Calculated properties

diamond-cubic Ge, substitutional Cr dopant (Cr_Ge), lattice fixed at experiment, 0 charge state, S = 1, symmetry close to Td; r²SCAN on HSE06 geometries (remark: may be spin-contaminated); total net spin on chromium atoms: 3.27 electrons; total net spin on germanium atoms: -1.27 electrons